Calculated properties

r²SCAN ΔSCF on r²SCAN+rVV10 geometries predicts that a C atom (in C2H5O2; bonded to 3 H and C) of reacted acetic acid (turned into C2H5O2 (with H from the slab, on Si)) on (110) face of silicon whose topmost atoms each carry a single hydrogen atom (surface coverage 0.80 nm⁻²) (remark: not checked against measurements; other products may be lower) has a core-level C 1s binding-energy shift (relative to C bonded to 3 H and C in gaseous AcOH) of -1.78 eV, an initial-state part of the C 1s shift (relative to C bonded to 3 H and C in gaseous AcOH) of -0.28 eV and a final-state (screening) part of the C 1s shift (relative to C bonded to 3 H and C in gaseous AcOH) of -1.50 eV. HSE06 ΔSCF on r²SCAN+rVV10 geometries predicts that a C atom (in C12H33HfN4; bonded to 3 H and C; C-C 1.52 Å) of reacted Hf(NEtMe)4 (turned into C12H33HfN4 (with H from the slab, on O)) on amorphous SiO2 with 4.1 OH per nm² (coverage 0.69 per nm²) (remark: not checked against measurements; one small patch, and a learned potential made the glass; the surface is metastable, as it has a lower form; other products may be lower) has a core-level C 1s binding-energy shift (relative to C bonded to 3 H and C in gaseous Hf(NEtMe)4) of 0.07 eV. RPBE ΔSCF on r²SCAN+rVV10 geometries predicts that a C atom (bonded to 3 H and N; one of 6 alike) of intact adsorbed SiH(NMe2)3 on adsorbate-free Ru (0001) facet (surface coverage 0.99 nm⁻²) (remark: not checked against measurements; at best metastable, as a reacted form is lower) has a core-level C 1s binding-energy shift (relative to C bonded to 3 H and N in gaseous SiH(NMe2)3, after adding the adsorbate-free surface's work function) of -0.38 eV. HSE06 ΔSCF on r²SCAN+rVV10 geometries gives a C atom (in C3H9Si; bonded to 3 H and Si; one of 3 alike) of the adsorbed product of the step O-H* + SiMe3(NMe2) → O-SiMe3* + HNMe2 on amorphous HfO2 with 6.7 OH groups/nm² (surface coverage 0.84 nm⁻²) (remark: not checked against measurements; one small patch, and a learned potential made the glass; the product may have lower forms) a core-level C 1s binding-energy shift (relative to C bonded to 3 H and Si in gaseous SiMe3(NMe2)) of -1.16 eV. PBEsol ΔSCF on r²SCAN+rVV10 geometries predicts that a C atom (bonded to H and 2 C; one of 2 alike) of intact adsorbed MgCp2 on adsorbate-free Mo (110) facet (surface coverage 0.89 nm⁻²) (remark: not checked against measurements; partly dissociated, with a bond stretched by over 18%) has a core-level C 1s binding-energy shift (relative to C bonded to H, 2 C and Mg in gaseous MgCp2, after adding the adsorbate-free surface's work function) of -0.99 eV. PBEsol ΔSCF on r²SCAN+rVV10 geometries gives a C atom (in CO2; bonded to 2 O, and to O of the surface) of reacted CO2 (turned into CHO3 (with OH from the slab, on Al)) on amorphous Al2O3 with 7.2 OH groups/nm² (surface coverage 0.90 nm⁻²) (remark: not checked against measurements; one small patch, and a learned potential made the glass; the surface is metastable, as it has a lower form; other products may be lower; less sure, as electrons probably drifted into a level that the hole pulls down) a core-level C 1s binding-energy shift (relative to C bonded to 2 O in gaseous CO2) of -2.13 eV.